Relaxed structures from a DFT study of the aqueous cleavage of the Si-O bond of SiF3-OSi(OH)3 (a cluster model of SiO2) by HF; 6 further explicit waters

They can include metastable forms and fragments. Learned potentials proposed many of the starting structures.

The reactants' complex (4 F, 16 H, 10 O and 2 Si atoms, singlet), relaxed in B3LYP-D4 in a continuum of water:
32
pbc="F F F"
O 1.498 -2.107 1.522
Si 0.198 -1.282 1.044
O -0.958 -1.442 2.17
O -0.291 -1.777 -0.437
O 0.593 0.315 0.879
Si 1.013 1.77 1.305
F 0.111 2.357 2.472
F 2.496 1.814 1.874
F 0.976 2.8 0.104
F -1.924 2.173 0.286
O 3.127 0.7 -1.148
O 3.826 -1.207 0.659
O -1.75 1.138 -1.858
O 0.714 0.006 -2.306
O -2.87 -1.193 -0.959
O -3.106 0.04 1.479
H 2.402 -1.792 1.219
H -1.797 -0.933 2.026
H -1.251 -1.661 -0.67
H -1.815 1.74 -0.664
H 3.787 0.813 -1.848
H 2.293 0.457 -1.616
H 4.301 -0.745 1.367
H 3.602 -0.503 -0.006
H -0.824 0.855 -2.064
H -2.236 0.29 -1.714
H 0.799 -0.337 -3.209
H 0.437 -0.763 -1.755
H -3.539 -1.808 -1.298
H -3.198 -0.859 -0.091
H -3.856 0.232 2.062
H -2.758 0.909 1.174

The products' complex (4 F, 16 H, 10 O and 2 Si atoms, singlet), relaxed in B3LYP-D4 in a continuum of water:
32
pbc="F F F"
O -1.021 0.996 2.907
Si 0.04 1.719 1.892
O 0.451 3.183 2.503
O 1.42 0.84 1.757
O -0.706 1.957 0.471
Si -2.164 -1.681 0.014
F -3.114 -2.989 -0.196
F -2.52 -0.747 1.324
F -3.207 -0.746 -0.917
F -1.143 -2.606 1.017
O -0.883 -1.379 -0.998
O -1.095 0.168 -3.226
O 2.545 0.646 -0.779
O 0.489 2 -1.949
O 1.637 -1.701 -0.685
O 1.297 -1.876 1.91
H -1.607 0.324 2.513
H 1.029 3.216 3.28
H 1.371 -0.14 1.889
H 2.306 0.858 0.153
H 0.628 -1.607 -0.851
H -1.056 -0.822 -1.798
H -1.983 0.464 -3.483
H -0.732 -0.263 -4.016
H 1.894 1.171 -1.308
H -0.221 2.023 -0.39
H 0.568 2.841 -2.424
H -0.076 1.414 -2.508
H 1.693 -1.886 0.302
H 2.044 -0.736 -0.799
H 0.381 -2.214 1.814
H 1.734 -2.427 2.579

An intermediate (4 F, 16 H, 10 O and 2 Si atoms, singlet), relaxed in B3LYP-D4 in a continuum of water:
32
pbc="F F F"
O -1.466 3.414 -0.148
Si -0.9 1.892 0.064
O -1.88 1.293 1.214
O 0.663 1.937 0.559
O -0.999 0.967 -1.276
Si -0.54 0.98 -2.857
F -1.579 1.415 -4.037
F 0.97 0.491 -3.277
F -1.066 -0.636 -3.04
F 0.026 2.573 -2.773
O 2.458 0.494 -0.739
O -0.805 -2.331 -0.935
O 1.645 -1.979 0.182
O -1.751 -1.417 1.44
O 0.618 -1.435 2.488
O 1.251 0.963 3.019
H -1.537 -1.798 0.548
H -1.896 0.313 1.336
H 1.349 1.419 0.039
H 2.222 -2.753 0.088
H 2.242 -0.424 -0.45
H 2.269 0.504 -1.692
H -1.048 -3.22 -1.236
H 1.024 1.432 2.175
H 0.807 -2.191 -0.309
H 0.866 -0.457 2.741
H -0.939 -1.74 -1.709
H -2.485 -1.939 1.801
H -0.358 -1.443 2.201
H 1.126 -1.675 1.636
H -0.974 3.989 -0.752
H 0.686 1.359 3.701

An intermediate (4 F, 16 H, 10 O and 2 Si atoms, singlet), relaxed in B3LYP-D4 in a continuum of water:
32
pbc="F F F"
O -2.601 0.477 0.835
Si -1.13 1.018 1.345
O -0.772 0.077 2.656
O -1.174 2.584 1.83
O -0.146 0.809 0.108
Si 1.28 1.471 -0.574
F 2.593 2.105 -1.422
F 1.637 -0.076 -1.26
F 2.247 1.133 0.782
F 0.92 3.029 0.015
O 0.26 1.87 -2.114
O 3.058 -1.201 1.907
O -2.243 -1.456 -1.065
O 0.216 -2.16 -0.606
O -1.367 0.143 -3.12
O 0.571 -2.268 1.859
H 0.742 -1.356 -0.886
H -0.189 0.447 3.336
H -0.559 3.148 1.323
H -2.518 -0.823 -0.357
H 0.789 2.2 -2.858
H -0.373 1.158 -2.483
H 2.833 -0.365 1.444
H 1.513 -1.957 1.937
H -2.942 -2.123 -1.138
H 0.343 -2.237 0.452
H 3.682 -1.656 1.32
H -0.76 -1.943 -0.782
H -1.729 -0.47 -2.436
H -0.903 -0.427 -3.753
H -3.318 0.373 1.48
H 0.042 -1.525 2.227

An intermediate (4 F, 16 H, 10 O and 2 Si atoms, singlet), relaxed in B3LYP-D4 in a continuum of water:
32
pbc="F F F"
O -0.805 0.816 3.184
Si 0.056 1.245 1.875
O 0.302 2.849 1.735
O 1.567 0.65 1.885
O -0.795 0.72 0.534
Si -2.042 -0.704 0.309
F -3.121 -1.955 0.09
F -2.866 -0.104 1.656
F -2.859 0.302 -0.742
F -1.047 -1.637 1.302
O -1.027 -1.27 -1.098
O -1.144 0.07 -3.404
O 1.611 -2.04 1.834
O 0.04 1.789 -1.566
O 1.5 -1.648 -0.927
O 2.537 0.926 -0.792
H -1.694 0.455 2.998
H -0.461 3.445 1.707
H 1.675 -0.336 1.946
H 2.037 -2.621 2.482
H -0.014 -1.422 -0.988
H -1.16 -0.812 -1.974
H -0.647 -0.318 -4.142
H -2.006 0.322 -3.773
H 0.652 -2.214 1.89
H -0.49 1.173 -0.379
H -0.309 1.27 -2.325
H 0.999 1.57 -1.501
H 1.686 -1.93 -0.005
H 1.935 -0.768 -0.997
H 3.44 1.214 -0.998
H 2.451 0.963 0.183
